Within rev-vdW-DF2//r2SCAN+rVV10, HfCl4 adsorbed on a full inhibitor layer of 1-hexyne (bound by BuCCH + OH* → C6H9* + H2O; 5.0 per nm²) on amorphous HfO2 with 6.7 OH per nm² (1.19 nm² cell) (remark: not checked against measurements; one patch of a glass that a learned potential made) is found to have an adsorption energy for molecular (undissociated) adsorption, negative if favorable of -0.37 eV.
H2 adsorbed on a full inhibitor layer of pyrrole (bound by pyrrole → C4H4N* + ½ H2; 4.7 per nm²) on bare W(110) (1.48 nm² cell) was studied in r2SCAN+rVV10 (remark: this method missed its lab check on layers' densities and losses), where its adsorption energy for molecular (undissociated) adsorption, negative if favorable equals -0.27 eV.
Within r2SCAN+rVV10, (1-ethyl-1,4-cyclohexadiene)(ethylbenzene)ruthenium adsorbed on a full inhibitor layer of pyridine (bound by pyridine → C5H4N* + ½ H2; 4.7 per nm²), less one molecule per cell, on bare Cu(111) (1.48 nm² cell) (remark: not checked against measurements) is found to have an adsorption energy for molecular (undissociated) adsorption, negative if favorable of -0.93 eV.
Mo(CO)6 adsorbed on a full inhibitor layer of bis(dimethylamino)dimethylsilane (bound by SiMe2(NMe2)2 → SiC4H12N* + C2H6N*; 1.1 per nm²), less one molecule per cell, on TiN(100) (clean surface) (1.78 nm² of surface per supercell) was studied in rev-vdW-DF2//r2SCAN+rVV10 (remark: not checked against measurements; its electronic state is in doubt), where its adsorption energy for molecular (undissociated) adsorption, negative if favorable equals -1.25 eV.